DFT results

Ag at the fcc Cu Σ5 (210)[001] symmetric tilt GB, substituting for Cu 1.1 Å from the boundary plane, one solute atom per 0.86 nm²; r2SCAN (remark: this method missed its lab check); ΔE_seg (bulk Cu substitutional reference, negative = exothermic segregation) -0.06 eV